cubic SZn, $\mathrm{Cl_{S}}$-$\mathrm{V_{Zn}}$
functional: r2SCAN
ΔE relative to the closest pair (lowest found, q = -1, d = 4.47 Å): 0.66 eV

monoclinic InP$_{3}$Rb$_{6}$S$_{14}$ in C2/c, $\mathrm{V_{In}}$ defect
functional: HSE06
donor level (+/0) above E$_{v}$: 0.54 eV
donor level (+/0) below E$_{c}$: 2.52 eV
acceptor level (0/-) above E$_{v}$: 0.81 eV
acceptor level (0/-) below E$_{c}$: 2.25 eV

tetragonal AlCuSc$_{2}$(110) surface in P4/mmm, top layer AlCuSc2, then AlCuSc2
functional: r2SCAN
Sc surface-atom displacement along the outward normal, referenced to the slab center: 0.06 Å
Cu surface-atom displacement along the outward normal, referenced to the slab center: -0.25 Å
Al surface-atom displacement along the outward normal, referenced to the slab center: -0.05 Å

Na4MgTeO6 in C2, interstitial H
functional: r2SCAN with HSE06 band edges
E$_{ZPL}$ (hole capture, initial charge 0): 3.59 eV
relaxation energy for hole capture in charge state 0: 1.48 eV
E$_{em}$ (radiative h⁺ capture, initial charge 0): 2.11 eV
emission FWHM at 300 K for hole capture in charge state 0: 0.78 eV